{"compound": "Sn2Ge9Si", "space_group": "P3m1", "system": "Ga substituting for Sn (site 1 of 2), 1 in 8", "method": "DFT-LDA", "remark": "doubtful: it includes the strain energy of another functional's geometry", "energy of substitution [eV]": -0.3}
{"compound": "gold tin antimonide (Au4Sn2Sb)", "space_group": "P21/m", "system": "gallium atom occupying a gold lattice site (Ga_Au) (7-fold site), 1 in every 16 substituted", "method": "PET-MAD-S 1.6 (machine-learned potential)", "energy of substitution [eV]": 0.2}
{"compound": "Cr3C2", "space_group": "Cmcm", "system": "Sb substituting for Cr (site 1 of 2), 1 in 18", "method": "BEEF-vdW", "remark": "doubtful: it includes the strain energy of another functional's geometry", "energy of substitution [eV]": 6.1}
{"compound": "intermetallic BaMg2Ag4Zn", "space_group": "R-3m", "system": "lithium atom occupying a silver lattice site (Li_Ag) (13-fold site), 1 in every 16 substituted", "method": "r2SCAN meta-GGA", "energy of substitution [eV]": -0.1}
{"compound": "Sb6S2Te7", "space_group": "C2/m", "system": "phosphorus atom occupying a tellurium lattice site (P_Te) (site 2 of 4), 1 in every 21 substituted", "method": "PET-OMat-S (machine-learned potential)", "energy of substitution [eV]": 0.9}
{"compound": "Si3Ge2Sn", "space_group": "Cm", "system": "Bi substituting for Sn (next to 4 Ge), 1 in 6", "method": "r2SCAN meta-GGA", "remark": "doubtful", "energy of substitution [eV]": 1.0}
{"compound": "HgCuAgGeSe4", "space_group": "I-4", "system": "cadmium atom occupying a mercury lattice site (Cd_Hg), 1 in every 4 substituted", "method": "MACE-MPA-0 (machine-learned potential)", "energy of substitution [eV]": -0.8}
{"compound": "AgAlSe2O8", "space_group": "C2/m", "system": "Zn substituting for Al, 1 in 4", "method": "SevenNet-0+D3(BJ) (machine-learned potential)", "energy of substitution [eV]": 4.8}
{"compound": "Rh3Bi2Se2", "space_group": "C2/m", "system": "P substituting for Se, 1 in 8", "method": "r2SCAN meta-GGA", "energy of substitution [eV]": 0.2}
{"compound": "tin bismuth selenide (Sn5BiSe6)", "space_group": "C2/m", "system": "lead atom occupying a tin lattice site (Pb_Sn) (site 3 of 3), 1 in every 20 substituted", "method": "r2SCAN+rVV10", "remark": "doubtful: it includes the strain energy of another functional's geometry", "energy of substitution [eV]": -0.4}
{"compound": "In3O4", "space_group": "I41/amd", "system": "Sn substituting for In (4-fold site), 1 in 12", "method": "DFT (PBEsol)", "energy of substitution [eV]": 0.2}
{"compound": "K2Mg3SiP4", "space_group": "C2", "system": "Ag substituting for Mg (site 1 of 3), 1 in 9", "method": "HSE06 hybrid DFT", "energy of substitution [eV]": 2.4}
{"compound": "magnesium gallium aluminum oxide (Mg2GaAl3O8)", "space_group": "R3m", "system": "nitrogen atom occupying an oxygen lattice site (N_O) (next to 3 Al and 1 Mg), 1 in every 32 substituted", "method": "DFT (PBEsol)", "energy of substitution [eV]": 6.1}
{"compound": "YPd5Al", "space_group": "P4/mmm", "system": "Ni substituting for Pd (12-fold site), 1 in 20", "method": "DFT (PBEsol)", "energy of substitution [eV]": 1.1}
{"compound": "zinc indium selenide (Zn3In2Se6)", "space_group": "R3", "system": "sulfur atom occupying a selenium lattice site (S_Se) (site 1 of 4), 1 in every 18 substituted", "method": "DFT (PBEsol)", "energy of substitution [eV]": -0.2}
{"compound": "sodium scandium indium chloride (NaScIn2Cl6)", "space_group": "R3", "system": "bromine atom occupying a chlorine lattice site (Br_Cl) (next to 1 Na and 1 Sc), 1 in every 18 substituted", "method": "DFT (PBEsol)", "energy of substitution [eV]": 0.4}